First-principles data

Calculations on PAsO4 (Pnma, #62) ((001) in-plane biaxial strain of -2.4%) with r²SCAN+rVV10 yield a CBM effective mass of 1.15 m_0.

Calculations on GeGa2Se2Te2 (R-3m, #166) with rVV10 yield a V/N of 26 Å³/atom.

With DFT (PBEsol), we obtain for TiWCo4 (F-43m, #216) (remark: doubtful) a magnetic moment per atom of 0.2 Bohr magnetons per atom.

With SevenNet-l3i5 (machine-learned potential), we obtain for MnFeNi2 (Pmmm, #47) a V/N of 11 Å³/atom.